DFT results

We ran r2SCAN on an In atom (bonded to 6 O; to 7 O without the defect; 2.42 Å from the defect) at interstitial H (charge -1; as a hydroxyl; nearest metals Ga at 2.2 Å, Zn at 2.3 Å, In at 2.4 Å, In at 3.0 Å and In at 3.0 Å) in In-Ga-Zn oxide (amorphous, 2:1:1 metal atomic ratio) (remark: such values missed their lab check, which had only other elements; a learned potential made the glass; it may ionize in a larger cell; metals trap two of the electrons, and in HSE06 such forms are almost never as stable as charge +1; the sign means little, as η is near 1) and found that its ¹¹⁵In quadrupolar coupling constant C_Q is -158 MHz and its η (EFG) is 0.92.

When a free-standing 0.48 nm diameter [110] nanowire of Al3Hf (I4/mmm) (D022 structure, 6 atoms per repeat, as Al4Hf2, 300 K, current along the wire) is calculated with r2SCAN (remark: not checked against measurements; partly reconstructed from the ideal cut; magnetic here, unlike the bulk, perhaps spuriously; another spin state competes), the ballistic Landauer conductance at μ − E_F = -0.2 eV is 1.08 G₀, the ballistic Landauer conductance at μ − E_F = -0.1 eV is 1.32 G₀, the ballistic Landauer conductance at μ − E_F = +0.1 eV is 1.63 G₀ and the ballistic Landauer conductance at μ − E_F = +0.2 eV is 1.83 G₀.

We ran DD-r2SCAN + one-dimensional multiphonon theory with HSE06 coupling on a defect pair of a Ga vacancy and a Si dopant on an As site in gallium(III) arsenide (net spin moment: 0 μB for charge -2, 1 μB for charge -3) (remark: the pair isn't bound at some charges; other routes probably dominate; such values missed their lab check badly, and real capture can be far faster) and found that its direct MPE electron capture cross section at room temperature (initial charge -2) is 8.7e-20 cm².

We ran one-shot HSE06 on r2SCAN+rVV10 orbitals and geometries on an isolated slab with 6 metal-atom layers built from bulk ferroelectric Pca21 Hf0.5Zr0.5O2 in the (111) orientation (polar axis c, Hf and Zr in alternate planes, with 1 × (OH⁻ added on the positive face and H⁺ added on the negative face), doped with 2 La for Hf and 1 O vacancy per 45 Å² cell, dopants in the outermost cation layer at the polarization's negative face) (remark: the same calculation in r2SCAN+rVV10 missed its lab check; the doped film is only metastable with the dopants in the middle) and found that its segregation energy E_seg relative to the centre of the film (negative if favourable) is -0.989 eV per La.

When a C atom (in C6H16N2Ti; bonded to 3 H and C; one of 2 alike) of the adsorbed product of the step O-H* + O-Ti(NEtMe)3* → (O)2Ti(NEtMe)2* + HNEtMe (earlier: Ti(NEtMe)4 binds at O-H and loses NEtMe as HNEtMe) on hydroxylated anatase TiO2(001) surface (4.7 terminal OH/nm²) (areal coverage of 0.78 per square nanometer) is calculated with r2SCAN on r2SCAN+rVV10 geometries (remark: the real surface's full reconstruction is left out; the product may have lower forms), the ground-state QTAIM charge of C is 0.01 e, the Bader charge on C in the core-hole state, including the charge of the hole is -1.10 e, the gain in QTAIM electron population of the adsorbate due to the core hole (exaggerates the charge transfer) is 0.15 and the initial-state C 1s CLS range over like atoms (max − min) is 0.09 eV.

We ran r2SCAN on a defect pair of a Zr dopant on a Sc site and a N dopant on an O site in cubic scandia (charge 0, on the Sc site with 6 O at 2.08 to 2.16 Å, atom: Zr with 1 N at 2.02 Å and 5 O at 2.09 to 2.19 Å, part of the defect) and found that its Zr Bader charge q (ground state) is 2.51 e.

We ran rev-vdW-DF2 on r2SCAN+rVV10 geometries on single Ga atom on suspended single-layer 1H-MoTe2 with one V_Te in the top face (remark: not checked against measurements) and found that its through-layer migration barrier for an atom landing on the upper face, relative to its landing site is 3.43 eV and its energy barrier for penetration through the sheet from below, measured from the landing site is 1.91 eV.

When a defect pair of a Zn dopant on a Ga site and a Mg dopant on a Ga site in gallium(III) nitride (charge -1, spin 1/2, about C1 symmetry, nucleus: Ga with 4 N at 1.92 to 1.95 Å, 1.92 Å from the atom with the most spin, mean of 2 alike) is calculated with r2SCAN on HSE06 geometries, the local spin population from Voronoi analysis is -0.005 electrons.

We ran DD-r2SCAN on an Au dopant on a Si site in zinc-blende Si0.5Ge0.5 (alloy with ordered site occupancies, energetically preferred defect structure taken separately for each charge) (remark: the spin is unsure; not checked against measurements) and found that its relaxation volume for q = +1, E_F at the VBM is 5.2 Å^3, its defect relaxation volume in charge state +1 at E_F = E_CBM is 2.5 Å^3, its lowest (most negative or least positive) strain derivative of the formation energy among defect orientations, (001) biaxial tension, charge state +1, Fermi level at the valence band maximum is -112 meV/%, its maximum dE_f/dε over defect orientations for biaxial tensile strain in the (001) plane, q = +1, E_F at the VBM is 116 meV/%, its lowest slope of formation energy vs. tensile strain among defect orientations, uniaxial stress along [110], charge +1, Fermi level at the valence band maximum is -54 meV/% and its formation energy change per unit tensile strain under [110] uniaxial stress, highest value over orientations, q = +1, E_F at the valence band maximum is 56 meV/%.

We ran r2SCAN on r2SCAN+rVV10 geometries on a C atom (in C8H25HfN4; bonded to 3 H and N; C-N 1.45 Å; one of 4 alike) of reacted Hf(NMe2)4 (turned into C8H26HfN4O (with H2O from the slab, on Ge and O)) on (OH + H)/Ge(100)-(2×1) (one pair per dimer, all OH on one side of the row) (areal coverage of 0.78 per square nanometer) (remark: other products may be lower) and found that its ground-state QTAIM charge of C is 0.41 e, its Bader charge on C in the core-hole state, including the charge of the hole is -0.77 e, its gain in QTAIM electron population of the adsorbate due to the core hole (exaggerates the charge transfer) is 0.18 and its initial-state C 1s CLS range over like atoms (max − min) is 0.34 eV.

When a Ga atom (bonded to 4 O; to 5 O without the defect; 2.52 Å from the defect) at an O vacancy holding one H (charge +1; as H on metal; the missing O was bonded to 1 In and 2 Ga; nearest metals Ga at 1.9 Å, In at 2.3 Å, Ga at 2.5 Å, Ga at 2.8 Å and Ga at 3.5 Å) in amorphous oxide of In and Ga in the atomic ratio 1:2 is calculated with r2SCAN (remark: such values missed their lab check; a learned potential made the glass), the ⁷¹Ga quadrupole coupling constant (C_Q) is 31.6 MHz and the η (EFG) is 0.33.

When an ordered monolayer of the phosphonic acid C6H7O3P (R-PO(OH)2 → RPO3H* + H*, R = phenyl, H* on a surface anion) on bare Ga2O3(010) in its β phase (2.91 × 10¹⁴ molecules/cm², 2 per cell) is calculated with rev-vdW-DF2 (remark: this kind of calculation missed its lab check; such changes were mostly too negative; protons moved, so the layer isn't quite the equation's product; includes a rearrangement of the surface), the vacuum level shift ΔE_vac on coating, excluding band bending is -1.13 eV.